First-principles data

[HSE06] oxygen vacancy near the a-Al2O3/a-InGa3Zn2O8 interface, site in the amorphous Al2O3 film, 4.0 Å off interface 2, CN = 3 (Al) (remark: one site in one model; a metastable level; this method missed its lab check; includes rebonding): vertical level above valence band of amorphous InGa3Zn2O8 (charge 0 to +1) = 1.30 eV, relaxation energy after the vertical transition (charge 0 to +1) = 1.49 eV, mass-weighted displacement ΔQ between the charge states (+1/0) = 4.1 amu^½ Å
[HSE06] an O vacancy near the interface of amorphous HfO2 on amorphous InGa3Zn2O8, 2.0 Å into the amorphous HfO2 from interface 1, at a site bonded to 3 Hf + 1 Zn (remark: one site in one model; one charge is only metastable; a charge may be bound only by the small cell; this method missed its lab check; includes rebonding): vertical level above valence band of amorphous InGa3Zn2O8 (charge 0 to +1) = 2.75 eV, relaxation energy after the vertical transition (charge 0 to +1) = 1.31 eV, mass-weighted displacement ΔQ between the charge states (+1/0) = 10.5 amu^½ Å